First-principles data

GaAlNP (Pmm2), (010) in-plane biaxial strain of -1%
functional: rVV10
remark: doubtful
average DOS within approximately ±0.2 eV of the Fermi level: 0.040 states/eV per atom

PtMoS4 (Imma)
functional: PBEsol
formation energy from the elements: -0.39 eV atom⁻¹